We ran r2SCAN molecular dynamics on the recoil ejection of C from the surface of 4H-SiC(0001), with one H on each top Si atom (kick along the outward normal to the C atom, which has 4 C-Si bonds to the surface and lies 2.10 Å below the highest atom, 0.98 nm² cell at 0 K, one trajectory after a recoil of 19.71 eV) and found that its normal kinetic energy of the C atom at 3.08 fs is 17.67 eV, its normal kinetic energy of the C atom at 6.42 fs is 14.51 eV, its normal kinetic energy of the C atom at 9.5 fs is 11.32 eV, its normal kinetic energy of the C atom at 13.89 fs is 7.44 eV, its normal kinetic energy of the C atom at 18.87 fs is 5.03 eV and its normal kinetic energy of the C atom at 25.56 fs is 2.90 eV.